Q: What does G0W0@ωB97X-D3(BJ)//ωB97X-D3(BJ) give for gaseous SnEt4 (name: tetraethyltin)?
A: The binding energy of occupied level 1 (counted from the highest, with levels of like energy grouped) is 9.3 eV.

Q: What does G0W0@ωB97X-D3(BJ)//ωB97X-D3(BJ) give for gaseous RhCp(CO)(CNMe) (name: carbonyl(cyclopentadienyl)(methyl isocyanide)rhodium) (remark: not checked against measurements)?
A: The binding energy of occupied level 1 (counted from the highest, with levels of like energy grouped) is 6.7 eV, the binding energy of occupied level 2 (counted from the highest, with levels of like energy grouped) is 7.6 eV, the binding energy of occupied level 3 (counted from the highest, with levels of like energy grouped) is 8.4 eV, the binding energy of occupied level 4 (counted from the highest, with levels of like energy grouped) is 9.1 eV, the binding energy of occupied level 5 (counted from the highest, with levels of like energy grouped) is 9.1 eV and the binding energy of occupied level 6 (counted from the highest, with levels of like energy grouped) is 9.8 eV.

Task: estimate the G0W0@ωB97X-D3(BJ)//ωB97X-D3(BJ) result for gaseous GeCl2(NEtMe) (name: dichloro(ethylmethylamido)germanium) (remark: not checked against measurements).
Answer: binding energy of occupied level 1 (counted from the highest, with levels of like energy grouped) 8.4 eV, binding energy of occupied level 2 (counted from the highest, with levels of like energy grouped) 9.2 eV, binding energy of occupied level 3 (counted from the highest, with levels of like energy grouped) 10.1 eV, binding energy of occupied level 4 (counted from the highest, with levels of like energy grouped) 11.4 eV, binding energy of occupied level 5 (counted from the highest, with levels of like energy grouped) 11.7 eV and binding energy of occupied level 6 (counted from the highest, with levels of like energy grouped) 11.8 eV

Task: estimate the G0W0@ωB97X-D3(BJ)//ωB97X-D3(BJ) result for gaseous TaF5(NHMe2) (name: (dimethylamine)pentafluorotantalum) (remark: not checked against measurements).
Answer: binding energy of occupied level 1 (counted from the highest, with levels of like energy grouped) 12.3 eV, binding energy of occupied level 2 (counted from the highest, with levels of like energy grouped) 14.0 eV, binding energy of occupied level 3 (counted from the highest, with levels of like energy grouped) 14.4 eV, binding energy of occupied level 4 (counted from the highest, with levels of like energy grouped) 14.5 eV, binding energy of occupied level 5 (counted from the highest, with levels of like energy grouped) 14.6 eV and binding energy of occupied level 6 (counted from the highest, with levels of like energy grouped) 14.9 eV

Task: estimate the G0W0@ωB97X-D3(BJ)//ωB97X-D3(BJ) result for gaseous CrOCl4 (name: tetrachlorooxochromium) (remark: not checked against measurements; spin-contaminated).
Answer: binding energy of occupied level 1 (counted from the highest, with levels of like energy grouped) 10.9 eV, binding energy of occupied level 2 (counted from the highest, with levels of like energy grouped) 11.0 eV, binding energy of occupied level 3 (counted from the highest, with levels of like energy grouped) 11.2 eV, binding energy of occupied level 4 (counted from the highest, with levels of like energy grouped) 11.5 eV, binding energy of occupied level 5 (counted from the highest, with levels of like energy grouped) 11.6 eV and binding energy of occupied level 6 (counted from the highest, with levels of like energy grouped) 12.1 eV

Q: What does G0W0@ωB97X-D3(BJ)//ωB97X-D3(BJ) give for gaseous FeH2(CO)4 (name: tetracarbonyldihydridoiron) (remark: not checked against measurements)?
A: The binding energy of occupied level 1 (counted from the highest, with levels of like energy grouped) is 9.4 eV, the binding energy of occupied level 2 (counted from the highest, with levels of like energy grouped) is 9.6 eV, the binding energy of occupied level 3 (counted from the highest, with levels of like energy grouped) is 11.1 eV, the binding energy of occupied level 4 (counted from the highest, with levels of like energy grouped) is 14.9 eV, the binding energy of occupied level 5 (counted from the highest, with levels of like energy grouped) is 15.3 eV and the binding energy of occupied level 6 (counted from the highest, with levels of like energy grouped) is 16.2 eV.

Q: What does G0W0@ωB97X-D3(BJ)//ωB97X-D3(BJ) give for gaseous LuOF (name: fluorooxolutetium) (remark: not checked against measurements)?
A: The binding energy of occupied level 1 (counted from the highest, with levels of like energy grouped) is 9.2 eV, the binding energy of occupied level 2 (counted from the highest, with levels of like energy grouped) is 9.4 eV, the binding energy of occupied level 3 (counted from the highest, with levels of like energy grouped) is 13.2 eV, the binding energy of occupied level 4 (counted from the highest, with levels of like energy grouped) is 13.5 eV, the binding energy of occupied level 5 (counted from the highest, with levels of like energy grouped) is 15.5 eV and the binding energy of occupied level 6 (counted from the highest, with levels of like energy grouped) is 15.7 eV.

Task: estimate the G0W0@ωB97X-D3(BJ)//ωB97X-D3(BJ) result for gaseous GeEtCl2 (name: dichloro(ethyl)germanium) (remark: not checked against measurements).
Answer: binding energy of occupied level 1 (counted from the highest, with levels of like energy grouped) 8.9 eV, binding energy of occupied level 2 (counted from the highest, with levels of like energy grouped) 11.1 eV, binding energy of occupied level 3 (counted from the highest, with levels of like energy grouped) 11.5 eV, binding energy of occupied level 4 (counted from the highest, with levels of like energy grouped) 11.8 eV, binding energy of occupied level 5 (counted from the highest, with levels of like energy grouped) 12.1 eV and binding energy of occupied level 6 (counted from the highest, with levels of like energy grouped) 12.5 eV